compound	space group	case	functional	remark	phonon mean free path (below which 50% of the heat is carried) [nm]
rhombohedral ZnInGaO4 (IGZO)	R3m	calcium atom occupying an indium lattice site (Ca_In), ordered model, charge -1, no free-carrier scattering, 1e20 defects/cm³, 300 K, relaxation-time approximation	PBEsol (partly with r2SCAN force constants) + T-matrix and Boltzmann transport	the same calculation in r2SCAN missed its lab check on dopants that give free carriers; the defect's scattering is probably a little low; the real, disordered material conducts heat much less well	180